First-principles data

N on Ge's site next to a vacancy of Ge in diamond-cubic Ge (Fd-3m) (at the measured lattice, charge -2, spin 1/2, about Cs symmetry, nucleus: Ge with 4 Ge at 2.45 to 2.47 Å, 4.32 Å from the atom with the most spin, mean of 2 alike) was studied in DD-PBE0 on HSE06 geometries (remark: probably depends on the cell's size; sensitive to the k-mesh; the isotropic part lacks core polarization), where its ⁷³Ge Fermi contact hyperfine interaction equals -4.22 MHz and its b(⁷³Ge) (hyperfine tensor with A∥ = a + 2b) equals -0.96 MHz.